DFT results

Task: estimate the transition-state theory on HSE06-D3(BJ)//r²SCAN+rVV10 result for the reaction O-Ti(OiPr)3* + H2O → O-Ti(OH)(OiPr)2* + iPrOH (co-reactant's ligand exchange; following O-H* + Ti(OiPr)4 → O-Ti(OiPr)3* + iPrOH; the grafted Ti is bonded to one O and one OH of the surface) on amorphous InGaZnO4 with 6.9 OH per nm² (1.16 nm² cell) (remark: r2SCAN+rVV10 missed its lab check on barriers; one patch of a glass that a learned potential made; the products lie above the transition state).
Answer: log10 of the rate in s⁻¹ per unoccupied site for gas-phase reactant at 1 Torr crossing the barrier at 200 °C 2.1, log10 of the rate in s⁻¹ per unoccupied site for gas-phase reactant at 1 Torr crossing the barrier at 300 °C 2.1, log10 of the rate in s⁻¹ per unoccupied site for gas-phase reactant at 1 Torr crossing the barrier at 400 °C 2.1, log10 k (s⁻¹) for barrier crossing from the adsorbed state, 100 °C 0.9, log10 k (s⁻¹) for barrier crossing from the adsorbed state, 200 °C 3.4 and log10 k (s⁻¹) for barrier crossing from the adsorbed state, 300 °C 5.0

Q: What does optB88-vdW//rev-vdW-DF2 give for CCHCHCHC adsorbed on Ru/Si-terminated CsCl-type RuSi(110) (remark: the same calculation in rev-vdW-DF2 missed its lab check)?
A: The formation energy relative to CH₄(g) and H₂(g) is 6.52 eV.

Q: What does DFT-r2SCAN give for an In atom (bonded to 6 O; 3.85 Å from the defect) at interstitial H (charge +1; as a hydroxyl; nearest metals In at 2.5 Å, In at 2.6 Å, In at 2.8 Å, In at 2.9 Å and In at 2.9 Å) in In-Ga-O in the amorphous phase (In:Ga at. ratio 3:1) (remark: not checked against measurements; a learned potential made the glass; without the cell's charged background, about 0.2 eV higher per unit of positive charge; with the core hole its sign may differ)?
A: The In 1s XPS binding energy shift (initial-state approximation) referenced to the mean of all In sites in the defect-free film is -0.34 eV and the In 1s binding energy shift in the initial-state approximation, relative to the same atom without the defect is 0.03 eV.

Q: What does ωB97M-V//ωB97X-D3(BJ) give for the gas-phase dissociation Mg(NH2)2⁻ → Mg(NH2)⁻ + NH2 (remark: not checked against measurements)?
A: The dissociation energy D_0 is 2.63 eV.